First-principles data

Calculations on SrY15Au16 (Fm-3m, No. 225) with r2SCAN meta-GGA yield an E_f of -0.90 eV/atom.

Calculations on TbB (R-3m, No. 166) with r2SCAN+D4 yield an E_f of -0.45 eV/atom.

With HSEsol, we obtain for CaSb2Te4 (R-3m, No. 166) an E_f of -0.58 eV/atom.

Calculations on ZrFeSb (F-43m, No. 216) with r2SCAN meta-GGA yield an E_f of -0.43 eV/atom.

Calculations on La3In5O12 (Ia-3d) (no spin) with HSE06 hybrid DFT yield an E_f of -2.33 eV/atom.

With r2SCAN meta-GGA, we obtain for Au2ZnAl (Fm-3m, No. 225) an E_f of -0.26 eV/atom.

Calculations on BaAu2SnSe4 (I222, No. 23) with HSE06 hybrid DFT yield an E_f of -0.82 eV/atom.

With r2SCAN+rVV10, we obtain for Y5Tl2Bi2 (Cmce, No. 64) an E_f of -0.81 eV/atom.